First-principles data

Calculations on As$_2$CdK$_4$ (No. 166) (on the lattice of K4ZnAs2) with DFT (PBEsol) yield an average nearest-neighbour interatomic distance of 2.925 Å and a mean distance between the cadmium site and the 2 closest atoms of 2.455 Å. With DFT (PBE), we obtain for CdMgTe$_4$Zn$_2$ (No. 25) (+4.5% uniaxial strain along [010], other dimensions held) an average nearest-neighbour interatomic distance of 2.763 Å, a shortest Cd nearest-neighbour distance of 2.871 Å and a longest Cd–neighbour distance in the first coordination sphere of 2.897 Å.